- quartz-type GeO2, V_O–V_O, in the q = +2 charge state: r²SCAN (remark: the vacancy's electrons may be shared out unevenly) Bader effective charge of an individual Ge atom at a distance of 0.9 Å from the defect center 1.38 e, O Bader charge averaged over 2 atoms located 2.4 Å from the center of the defect -1.25 e, O Bader charge averaged over 2 atoms located 3.0 Å from the center of the defect -1.26 e, Bader effective charge of an individual O atom at a distance of 3.8 Å from the defect center -1.25 e, O Bader charge averaged over 2 atoms located 3.9 Å from the center of the defect -1.23 e, Bader effective charge of an individual Ge atom at a distance of 4.3 Å from the defect center 2.49 e
- monoclinic HfO2 (P21/c), Lu on Hf's site next to a vacancy of O, on the O site with 3 Hf neighbours at a mean 2.08 Å, net spin 0 μB at charge -1 and 1 μB at charge -2: HISS + one-dimensional multiphonon theory with HSE06 coupling (remark: the pair isn't bound at some charges; such values missed their lab check badly, and real capture can be far faster) direct multiphonon-emission cross section for conduction-band electron capture at 300 K, q = -1 2.7e-18 cm²
- diamond (C), Mg_C–Ge_C, charge -1, spin 1/2, about Cs symmetry, nucleus: Ge with 4 C at 1.86 to 2.01 Å and 1 Mg at 2.25 Å, part of the defect, 2.01 Å from the atom with the most spin: HSE06 (remark: the isotropic part lacks core polarization) principal HFCC A(⁷³Ge), smallest in magnitude -8.72 MHz, ⁷³Ge A-tensor principal component (second largest in magnitude) -8.99 MHz, principal ⁷³Ge HFCC of greatest magnitude -12.7 MHz
- Ge, Ir_Ge, [defect] = 1×10²⁰ cm⁻³, q = -1, ignoring scattering from mobile carriers: HSE06 (partly with r²SCAN force constants) + T-matrix and Boltzmann transport (remark: the same calculation in r2SCAN missed its lab check on dopants that give free carriers; rough, as its electronic state depends on the k-points; rough, as an atom is too loosely held to be harmonic; the force constants are rough) loss of lattice thermal conductivity (LTC) at 300 K 73 %, excess thermal resistivity at 300 K 41 m K/kW
- zinc-blende BP (F-43m), Br on P's site: HSE06 (remark: unreliable, as a larger cell changes the relaxation energy greatly) relaxation energy E_rel (electron capture, initial charge +2) 0.16 eV, mean phonon energy ħω for electron capture at q = +2 69 meV
- W adatom on pseudomorphic 2 ML Rh/Ru(0001): RPBE (remark: the same calculation in r2SCAN+rVV10 missed its lab check on metal adatoms; the added element's arrangement is assumed) E_ads (vs. isolated atom, negative = bound) -6.323 eV
- gold interstitial in amorphous Ru50Zr50, initially placed in the largest voids and relaxed, averaged over sites: r²SCAN (remark: this method missed its lab check; a learned potential made the glass; single hops understate the barrier to diffusion) minimum single-hop barrier 1.02 eV
- surface reaction SiH4_ads → SiH3_ads + H_ads on Ir(211) with 3.7 × 10¹⁴ cm⁻² of preadsorbed Si, lateral cell area: 1.09 nm²: RPBE//rev-vdW-DF2 (remark: no saddle was found on the path; a reactant or product has no intact minimum; further bonds break past the saddle) apparent activation energy along the proposed path, relative to the reactant in the gas phase 0.09 eV